Crystal & Symmetry & Case & Functional & Result \\
\hline
BaCaZnTe$_3$ & Cmcm & +4.5% shear strain between [001] and [100] & DFT-r2SCAN & lowest q = 0 optical phonon frequency ν$_{opt}$ (minus sign if imaginary) 29.27 1/cm; average high-frequency dielectric constant 6.402; n$_∞$ (orientational average) 2.530 \\
TaNbGe & Fmmm & +2% uniaxial strain along [001] & WC & calculated band gap E$_g$ 0.0 eV \\